Computed values

According to WC, a LiNaTe(1 0 0) slab (space group P4/nmm, no. 129) (13.4 Å thick) has an electron affinity of 2.56 eV. According to r2SCAN+SOC, a V(Al)^{0} center (next to 6 Al, 2 Cu, 3 Mo and 1 W) in Al10Cu2Mo3W (space group Cmmm, no. 65) (periodic cell with 32 atoms) has a DOS within ~0.4 eV of EF of 0.423 states/eV per atom. According to r²SCAN, Zn3Cu2Sc2 (space group C2/m, no. 12) has a heat of formation of -0.33 eV/atom. At the r²SCAN level, the (010) surface of Ca6AgGa5 (space group Cmmm) (23.0 Å film) shows a DOS within ~0.2 eV of EF of 0.529 states/eV per atom.